First-principles data

Task: estimate the GGA-PBEsol result for a substitutional Pb impurity at the Ga site (Pb_Ga) (site 3 of 3) in Ga3Al3P2As4 [P3m1, No. 156] (1 in 9).
Answer: a 3.996 Å, c-axis lattice parameter 19.49 Å, avg. dopant–NN distance (4 neighbors) 2.712 Å and atomic volume change ΔΩ/Ω_0 2.386 %